First-principles data

single indium adatom at the B-type step edge, with its triangular microfacet, on ruthenium (0001) by PBEsol → E$_{step}$ − E$_{terrace}$ (adatom at the lower step edge) -0.648 eV
amorphous phase of In-Ga-Zn-O with 2:1:3 cation stoichiometry, O atom (bonded to 1 In, 1 Ga and 2 Zn; 3.03 Å from the defect) at an O vacancy with one H 2.2 Å away (charge -1; as H on metal; the missing O was bonded to 1 Ga and 2 Zn; the metals nearest to the vacant site are In at 1.6 Å, In at 1.8 Å, Ga at 2.5 Å, Zn at 2.6 Å and Zn at 3.2 Å) by HSE06 on r²SCAN geometries (remark: such values missed their lab check; a learned potential made the glass; the structure isn't a minimum in HSE06; metals trap two of the electrons, and in HSE06 such forms are almost never as stable as charge +1; includes a lasting rearrangement of the glass) → ¹⁷O NMR quadrupolar coupling parameter C_Q 2.75 MHz
baddeleyite (zirconium oxide), defect pair of a tantalum dopant on a zirconium site and a nitrogen dopant on an oxygen site, charge -1, spin 1/2, on the O site with 4 Zr at a mean 2.21 Å, about C1 symmetry, nucleus: Zr with 6 O at 2.07 to 2.32 Å and 1 N at 2.19 Å, 3.26 Å from the atom with the most spin by PBEsol on HSE06 geometries (remark: not checked against measurements) → quadrupole interaction constant eQV_zz/h for zirconium-91 25.7 MHz
Al(Me-amd)I adsorbed on Al-terminated Ni2Al3(10-11), Me-amd: N,N'-dimethylacetamidinate by optB88-vdW//rev-vdW-DF2 (remark: the same calculation in rev-vdW-DF2 missed its lab check) → E$_{form}$ (ref. Al(s), CH$_4$(g), NH$_3$(g), HI(g), H$_2$(g)) -0.44 eV